Q: What does DFT-r2SCAN give for a free-standing 0.71 nm thick (111) film of Au in Fm-3m (3 atomic layers, with 6.8 O atoms/nm² adsorbed in an ordered layer on the top face, 300 K, current along [10-1]) (remark: not checked against measurements; partly reconstructed from the ideal cut; the adsorbed layer is unstable against desorbing as molecules)?
A: The width-normalized ballistic conductance is 4.53 G₀/nm, the ballistic conductance per unit area is 0.491 ×10¹⁵ S/m², the ballistic G/A as a fraction of the bulk value is 0.544, the σ/σ_bulk in the constant relaxation time approximation with τ = τ_bulk is 0.408 and the ballistic conductance relative to the clean film along the same crystal direction is 0.508.

Task: estimate the DFT-r2SCAN result for a free-standing (100) slab, 0.69 nm thick, of As1 Nb1 in I4₁md (4 atomic layers thick, [001] transport direction, T = 300 K) (remark: not checked against measurements; magnetic here, unlike the bulk, perhaps spuriously; functionals differ widely on its moments; another spin state competes).
Answer: width-normalized ballistic conductance 1.78 G₀/nm, ballistic conductance per unit area 0.199 ×10¹⁵ S/m², ballistic G/A as a fraction of the bulk value 9.60, σ/σ_bulk in the constant relaxation time approximation with τ = τ_bulk 7.72 and ratio of majority-spin to total ballistic conductance 51 %

Task: estimate the DFT-r2SCAN result for a free-standing (0001) slab, 3.02 nm thick, of Mo1 P1 in P-6m2 (19 atomic layers, Mo-terminated on both sides, ordered F adlayer of 5.5 atoms/nm² on the top surface, T = 300 K, transport along [11-20]) (remark: not checked against measurements).
Answer: width-normalized ballistic conductance 21.0 G₀/nm, ballistic conductance per unit area 0.537 ×10¹⁵ S/m², ballistic G/A as a fraction of the bulk value 0.896, σ/σ_bulk in the constant relaxation time approximation with τ = τ_bulk 0.579 and ballistic conductance relative to the clean film along the same crystal direction 0.940

Task: estimate the RPBE on rescaled r²SCAN geometries result for a free-standing 3.09 nm thick (100) film of OsSi in Pm-3m (21 atomic layers, both faces Si-terminated, 300 K, current along [010]) (remark: not checked against measurements; functionals differ widely on its moments).
Answer: ballistic conductance per unit width for a Fermi level shift of -0.2 eV 21.6 G₀/nm, ballistic conductance per unit width for a Fermi level shift of -0.1 eV 21.7 G₀/nm, ballistic conductance per unit width for a Fermi level shift of +0.1 eV 19.6 G₀/nm and ballistic conductance per unit width for a Fermi level shift of +0.2 eV 18.4 G₀/nm